BaTe2 [I4/mcm] by rev-vdW-DF2 => net magnetic moment μ 0.0 μB per atom
CsGaH3 [C2/m, #12] by r2SCAN => theoretical E_g 3.7 eV